First-principles data

1. InAl3P4 (space group P-43m), Pt on In's site, an ordered alloy: HSE06 (remark: spin-orbit coupling matters here, and is left out; less sure for a partly filled d or f shell; a charge may not be stable; the host's gap may be too narrow) transition level above valence band (+2/+1) 0.01 eV, transition level below conduction band (+2/+1) 2.39 eV
2. zinc-blende boron phosphide, gold interstitial: HSE06 (remark: a lower state may be missing; spin-orbit coupling matters here, and is left out; less sure for a partly filled d or f shell; a charge may not be stable; this method missed its lab check) transition level above valence band (+1/0) 1.45 eV, transition level below conduction band (+1/0) 0.51 eV
3. InAlP2 (space group P-4m2), Zn on Al's site: HSE06 (remark: may be too deep; not checked against measurements) transition level above valence band (0/-1) 0.19 eV, transition level below conduction band (0/-1) 2.07 eV
4. cubic Sc2O3 (space group Ia-3), Al on Sc's site next to Zr on Sc's site, in its lowest form at each charge: HSE06 (remark: its two charges lie on unlike sites or axes; not checked against measurements) transition level above valence band (+1/0) 5.10 eV, pressure coefficient of the transition level's height above the valence band (+1/0) 9 meV/GPa, pressure coefficient of the transition level's depth below the conduction band (+1/0) -1 meV/GPa